Q: What does DFT-LDA give for Br substituting for S (next to 3 Ta) in TaWS2Se2 [P3m1] (1 in 8)?
A: The average DOS within approximately ±0.4 eV of the Fermi level is 0.253 states/eV per atom.

Q: What does vdW-DF-C09 give for the ordered Zr0.5Ti0.5Si2(001) surface [#13] (film 6.4 angstroms in thickness)?
A: The calculated bandgap is 0.00 eV.

Task: estimate the GGA-PBEsol result for boron-site zinc in CaB$_{2}$H$_{8}$ [P4$_{2}$/m, no. 84] (25% Zn-doped).
Answer: lattice constant c 4.184 Å, mean dopant–neighbour distance over the 4 closest atoms 1.759 Å and relative variation of the volume per atom 7.099 %

Task: estimate the PBEsol+D3(BJ) result for the BiIn2Ag3O6(010) surface [#12] (film 15.3 angstroms in thickness).
Answer: E_vac − E_CBM 3.42 eV

Task: estimate the r2SCAN+rVV10 result for the point defect As_{Se} (next to 3 Ta) in SnTaSe4 [#164] (25% As substitution).
Answer: average DOS within approximately ±0.4 eV of the Fermi level 0.237 states/eV per atom

Task: estimate the PBE0@PBE result for the (100) surface of Mg5Se2Te3 [C2/m] (18.3 Å film).
Answer: calculated bandgap 2.55 eV

Q: What does PBE+D3 give for the ordered Sn0.5Si0.5O2(110) surface [#20] (film 15.3 angstroms in thickness)?
A: The calculated bandgap is 2.61 eV.

Task: estimate the LAK result for In substituting for Sn in alpha-SnO [P4/nmm] (12.5% In).
Answer: average DOS within approximately ±0.4 eV of the Fermi level 0.103 states/eV per atom

Task: estimate the GGA-PBEsol result for PdNiSi2 [Pmn21].
Answer: cell length a 3.388 Å, b-axis length 5.371 Å, lattice constant c 5.830 Å, theoretical density 6.927 g/cm^3, average nearest-neighbour interatomic distance 2.333 Å and minimum nearest-neighbour distance 2.332 Å

Task: estimate the DFT-LDA result for Y3InAlN5 [Imm2].
Answer: hole effective mass (harmonic mean over directions) 0.454 m_0

Q: What does DFT-LDA give for the ordered Cd0.8Zn0.2Te(100) surface [#44] (film 4.6 angstroms in thickness)?
A: The valence band maximum below the vacuum level is 5.57 eV.

Q: What does GGA-PBEsol give for the point defect Se_{i}^× in ordered Cd0.5Hg0.5S0.5Se0.5 [#156] (36-atom supercell, referenced to the pure elements) (remark: doubtful: it includes the strain energy of another functional's geometry)?
A: The formation energy is 1.67 eV.

Q: What does GGA-PBEsol give for the point defect V_{N}^× (next to 4 Mo and 2 W) in ordered W0.5Mo0.5N [#26] (simulation box of 32 atoms)?
A: The average DOS within approximately ±0.4 eV of the Fermi level is 0.427 states/eV per atom.

Task: estimate the PBE+D3(BJ) result for Ta substituting for Nb in NbMoSe4 [P-3m1] (25% Ta) (remark: doubtful).
Answer: lattice constant c 25.23 Å

Task: estimate the r2SCAN+D3(BJ) result for vanadium at the Mo position (site 4 of 4) in ordered MoS1.25Te0.75 [#156] (1 in every 16 substituted).
Answer: cell length a 3.287 Å, lattice constant c 26.12 Å, mean dopant–neighbour distance over the 6 closest atoms 2.662 Å and relative variation of the volume per atom -0.458 %

Q: What does PBEsol+D3(BJ) give for the rock-salt LiH(001) surface (film 10.1 angstroms in thickness)?
A: The valence band maximum below the vacuum level is 3.86 eV.

Q: What does GGA-PBE give for the ordered In0.4Ga0.4Al0.2As(11-20) surface [#160] (film 8.4 angstroms in thickness)?
A: The average nearest-neighbour interatomic distance is 2.522 Å, the film thickness measured between the outermost atomic centers is 7.274 Å and the minimum nearest-neighbour distance is 2.456 Å.

Q: What does r²SCAN give for HfRh3 [Pm-3m]?
A: The average DOS within approximately ±0.2 eV of the Fermi level is 0.823 states/eV per atom and the mean Fermi velocity ⟨v_F⟩ is 4.559 10⁵ m/s.

Task: estimate the r2SCAN+D3(BJ)-ATM result for the point defect Al_{Zn} (site 3 of 4) in ordered Mg0.125Zn0.875O [#38] (1 in every 14 substituted) (remark: doubtful: it includes the strain energy of another functional's geometry).
Answer: ΔE_sub -2.74 eV

Q: What does DFT-LDA give for the K2NiF4-type SnBa2O4(001) surface (film 13.2 angstroms in thickness)?
A: The surface formation energy is 0.63 J m-2.

Task: estimate the GGA-PBEsol result for the TaGeSi(0001) surface [#153] (film 4.4 angstroms in thickness).
Answer: average DOS within approximately ±0.2 eV of the Fermi level 0.573 states/eV per atom

Q: What does GGA-PBE give for PtZnSn2 [P-3m1]?
A: The cell length a is 4.389 Å, the lattice constant c is 5.231 Å, the theoretical density is 9.473 g/cm^3, the average nearest-neighbour interatomic distance is 2.701 Å and the minimum nearest-neighbour distance is 2.615 Å.

Task: estimate the GGA-PBEsol result for the point defect Cd_{Ga} in GaP [#156] (1 in every 18 substituted).
Answer: cell length a 3.844 Å, lattice constant c 6.336 Å, mean dopant–neighbour distance over the 4 closest atoms 2.483 Å and relative variation of the volume per atom 1.007 %

Task: estimate the MS2 result for a film, in (110) orientation, of GaAs (~8 Å thick, outermost As replaced by N).
Answer: valence band maximum below the vacuum level 5.06 eV

Task: estimate the WC result for the orthorhombic CuSrO2(001) surface (film 4.0 angstroms in thickness) (remark: doubtful: it includes the strain energy of another functional's geometry).
Answer: surface formation energy 1.05 J m-2

Q: What does optB88-vdW give for the point defect P_{N} (next to 4 Mo and 2 W) in MoW2N3 [#38] (biaxial ε_∥ = +1% in (001) ∥ {10-10}_hex of the parent lattice, 16.7% P-doped)?
A: The average DOS within approximately ±0.4 eV of the Fermi level is 0.508 states/eV per atom.

Q: What does LDA (VWN) give for a sheet of HfVTe4 [P2/m] (2 layers)?
A: The average DOS within approximately ±0.2 eV of the Fermi level is 0.584 states/eV per atom, the spin polarisation of the electronic states near the Fermi level is 49.88 % and the maximum local spin moment is 1.225 μB.

Q: What does DFT-LDA give for the (100) surface of epsilon-Ag3Sn [Pmmn] (9.6 Å film)?
A: The E_vac − E_F is 4.85 eV.

In experiments on Ta (Im-3m), the vacancy formation energy is 2.9 eV.
Task: estimate the spline MEAM (force field) result for the point defect V_{Ta}^× in Ta [#229] (32-atom supercell, referenced to the pure elements).
Answer: formation energy 1.89 eV

Task: estimate the GGA-PBEsol result for the ordered Sn0.5Ge0.25Si0.25(010) surface [#8] (film 11.0 angstroms in thickness) (remark: doubtful).
Answer: average DOS within approximately ±0.2 eV of the Fermi level 0.359 states/eV per atom

Experiment gives GaSe (phase not stated) an electron affinity of 3.35 eV.
Task: estimate the HSE06@PBE result for an isolated sheet of GaSe [#187] (2 monolayers).
Answer: E_vac − E_CBM 3.63 eV

Q: What does optB88-vdW give for a sheet of InGaSSe [P3m1] (4 layers) (remark: doubtful)?
A: The E_vac − E_CBM is 4.80 eV.